{"compound": "Heusler LuCu₂In", "method": "r2SCAN", "resistivity ρ at 300 K [μΩ cm]": 14.2}
{"compound": "Sr₄Bi₂O", "space_group": "I4mm", "method": "r2SCAN", "cell volume per atom [Å^3/atom]": 31.8}
{"compound": "KNbTe₂", "space_group": "P6₃/mmc", "method": "PBEsol", "calculated smallest direct gap [eV]": 0.942}
{"compound": "fluorite-type PtAl2", "space_group": "Fm-3m", "system": "-1.2% uniaxial strain along [111]", "method": "HSE06", "N(E) within ~0.2 eV of EF [states/eV per atom]": 0.335, "mean Fermi speed [10⁵ m/s]": 11.72, "strain-induced change in total energy [meV per atom]": 1.512, "uniaxial stress (tension positive) [GPa]": -2.199}
{"compound": "Ti₃MoCN", "space_group": "Imm2", "method": "PBEsol", "lowest ω_opt(Γ) (< 0 if imaginary) [cm^-1]": 191.5, "electron-phonon interaction constant lambda": 0.332, "electronic mean free path at room temperature [nm]": 4.863}
{"compound": "InGaS₂Se", "space_group": "Cm", "method": "DD-RSH-CAM", "calculated smallest direct gap [eV]": 1.916}
{"compound": "Li₂Cd₂BrCl₅", "space_group": "P1", "method": "PBEsol", "directional harmonic mean hole mass ⟨1/mh*⟩⁻¹ [m_0]": 1.867, "isotropic shear modulus μ (Hill approximation) [GPa]": 13.44, "polycrystalline Young's modulus (Hill) [GPa]": 35.59, "polycrystalline Poisson's ratio ν (Hill average)": 0.324, "polycrystalline longitudinal sound velocity [km s⁻¹]": 3.697}
{"compound": "Ru₂GeSn", "space_group": "P4/mmm", "method": "optB86b-vdW", "N(E) within ~0.2 eV of EF [states/eV per atom]": 0.226, "mean Fermi speed [10⁵ m/s]": 6.084}
{"compound": "Na₂InBi", "space_group": "Cmcm", "method": "SevenNet-0 (machine-learned potential)", "compression modulus [GPa]": 17}
{"compound": "RuCu2", "space_group": "P-3m1", "method": "PBEsol", "cell volume per atom [Å^3/atom]": 12.2}
{"compound": "Ni₃Ge", "space_group": "I4/mmm", "method": "PET-OMat-S (machine-learned potential)", "cell volume per atom [Å^3/atom]": 11.4}
{"compound": "InAlN₂", "space_group": "R3m", "system": "+1.6% isotropic strain within the (101̄0) plane", "method": "PBEsol+D3", "strain-induced change in total energy [meV per atom]": 6.079, "mean in-plane normal stress in the tension-positive convention [GPa]": 4.659}